Simulation summary

Formula & Symmetry & Functional & Remark & Formation energy [eV per atom] \\
\hline
MnFeGe & #62 & MACE-MPA-0 (machine-learned potential) & - & -0.13 \\
BaRh₂Zn & #166 & r2SCAN & - & -0.36 \\
Co₆BSiGe & #174 & PBEsol & - & -0.30 \\
Sr₂Pb₄TeSe₅ & #12 & r2SCAN & - & -1.20 \\
CuPd₅In₂SnSb & #6 & r2SCAN & - & -0.36 \\
CuInSeS & #9 & r²SCAN+D3(BJ) & - & -0.61 \\
TaMoRhCo & Fmmm & GAM & - & -0.05 \\
MgHgZn₂Se₃S & #8 & r2SCAN & - & -0.86 \\
RuPt₈ & #139 & PET-OMat-S (machine-learned potential) & - & 0.01 \\
RbLiCl2 & P4/nmm & r²SCAN+rVV10 & - & -2.21 \\
La2Fe3 & P-3m1 & PET-OMat-S (machine-learned potential) & doubtful: it relaxed to a cell whose proportions differ from the given one's by over 8% & 0.06 \\
Te₂Se & #160 & rVV10 & - & 0.05 \\